Formula & Case & Method & Remark & Dissociation energy at 0 K [eV] \\
\hline
the gas-phase dissociation C3H6 → CH3CCH2 + H & parent molecule: propene & r2SCAN-D4//ωB97X-D3(BJ) & not checked against measurements & 4.30 \\
WHF$_{4}$ → WHF$_{3}$ + F (gas phase) & - & B2GP-PLYP-D3(BJ)//ωB97X-D3(BJ) & not checked against measurements & 4.93 \\
SiH$_{2}$Br → SiH$_{2}$ + Br (gas phase) & - & B2GP-PLYP-D3(BJ)//ωB97X-D3(BJ) & not checked against measurements & 3.05 \\
the gas-phase dissociation WCl5(AsH3) → WCl5 + AsH3 & - & ωB97M-V//ωB97X-D3(BJ) & not checked against measurements & 0.48 \\
vapor-phase elimination of atomic O from AsOBr₃ to give AsBr₃ & - & B2GP-PLYP-D3(BJ)//ωB97X-D3(BJ) & not checked against measurements & 3.02 \\
gas-phase dissociation LaH(NHMe)2 → LaH(NHMe) + NHMe & - & ωB97M-V//ωB97X-D3(BJ) & not checked against measurements & 3.85 \\
dissociation of gaseous MoCl$_{2}$(NH$_{2}$) into MoCl$_{2}$ and NH$_{2}$ & - & CCSD(T)//ωB97X-D3(BJ) & not checked against measurements & 3.69 \\
vapor-phase elimination of atomic Cl from IrCl₂(NH₂) to give IrCl(NH₂) & - & B2GP-PLYP-D3(BJ)//ωB97X-D3(BJ) & not checked against measurements; includes a large, rough spin-orbit shift; a ground state's spin is unsure; spin-contaminated & 3.34 \\
dissociation of gaseous SiH(OSiH$_{3}$) into SiH and SiH$_{3}$O & - & r2SCAN-D4//ωB97X-D3(BJ) & not checked against measurements & 5.04 \\
gas-phase dissociation InMe2F → InMeF + CH3 & - & PBE0-D3(BJ)//ωB97X-D3(BJ) & not checked against measurements & 2.56 \\
gas-phase dissociation GeH3Ph → GeH2Ph + H & - & B2GP-PLYP-D3(BJ)//ωB97X-D3(BJ) & not checked against measurements & 3.47 \\
AlHCl → AlH + Cl (gas phase) & - & B2GP-PLYP-D3(BJ)//ωB97X-D3(BJ) & not checked against measurements & 3.66 \\
the gas-phase dissociation RuBr2(CO)2 → RuBr(CO)2 + Br & - & B2GP-PLYP-D3(BJ)//ωB97X-D3(BJ) & not checked against measurements & 2.50 \\
MoO$_{2}$Br → MoO$_{2}$ + Br (gas phase) & - & ωB97M-V//ωB97X-D3(BJ) & not checked against measurements & 3.82 \\
MoO$_{2}$Cl$_{2}$(AsH$_{3}$) → MoO$_{2}$Cl(AsH$_{3}$) + Cl (gas phase) & - & B2GP-PLYP-D3(BJ)//ωB97X-D3(BJ) & not checked against measurements & 3.59 \\
dissociation of gaseous LiI into Li and I atoms & - & ωB97M-V//ωB97X-D3(BJ) & not checked against measurements & 3.49 \\
dissociation of gaseous Ta(SH)$_{2}$ into Ta(SH) and SH & - & B2GP-PLYP-D3(BJ)//ωB97X-D3(BJ) & not checked against measurements; a ground state's spin is unsure; spin-contaminated & 4.05 \\
gas-phase dissociation SiMe2Br → SiMe2 + Br & - & r2SCAN-D4//ωB97X-D3(BJ) & not checked against measurements & 3.45 \\
gas-phase dissociation Mg(NH2)(OtBu) → Mg(OtBu) + NH2 & - & B2GP-PLYP-D3(BJ)//ωB97X-D3(BJ) & not checked against measurements & 3.49 \\
dissociation of gaseous AsH into As and H atoms & - & CCSD(T)//ωB97X-D3(BJ) & not checked against measurements & 2.69 \\
gas-phase dissociation hmds → (CH3)3SiN + SiMe3 & parent molecule: bis(trimethylsilyl)aminyl radical & ωB97M-V//ωB97X-D3(BJ) & not checked against measurements & 4.45 \\
gas-phase dissociation InCl(OtBu) → In(OtBu) + Cl & - & PBE0-D3(BJ)//ωB97X-D3(BJ) & not checked against measurements & 2.14 \\
gas-phase dissociation GeH2(OMe)2 → GeH2(OMe) + OCH3 & - & PBE0-D3(BJ)//ωB97X-D3(BJ) & not checked against measurements & 3.65 \\
dissociation of gaseous MoCl(CO)$_{4}$ into MoCl(CO)$_{3}$ and CO & - & r2SCAN-D4//ωB97X-D3(BJ) & not checked against measurements & 1.17 \\
gas-phase dissociation FeCpCl(CO)2 → FeCl(CO)2 + Cp & - & ωB97M-V//ωB97X-D3(BJ) & not checked against measurements; a ground state's spin is unsure & 2.63 \\
SiH$_{2}$ClBr → SiH$_{2}$Cl + Br (gas phase) & - & PBE0-D3(BJ)//ωB97X-D3(BJ) & not checked against measurements & 3.91 \\
CH$_{3}$Cl → CH$_{3}$ + Cl (gas phase) & - & CCSD(T)//ωB97X-D3(BJ) & not checked against measurements & 3.49 \\
dissociation of gaseous Si(OH)$_{3}$ into Si(OH)$_{2}$ and OH & - & ωB97M-V//ωB97X-D3(BJ) & not checked against measurements & 3.22 \\
gas-phase dissociation HfMe3 → HfMe2 + CH3 & - & r2SCAN-D4//ωB97X-D3(BJ) & not checked against measurements; the spin-orbit correction may lower a closed shell slightly too much & 3.11 \\
the gas-phase dissociation GeH2MeCl → GeH2Cl + CH3 & - & PBE0-D3(BJ)//ωB97X-D3(BJ) & not checked against measurements & 3.29 \\
the gas-phase dissociation SiHClBrI → SiHClI + Br & - & PBE0-D3(BJ)//ωB97X-D3(BJ) & not checked against measurements & 3.78 \\
gas-phase dissociation YHEt2 → YHEt + C2H5 & - & r2SCAN-D4//ωB97X-D3(BJ) & not checked against measurements & 2.64 \\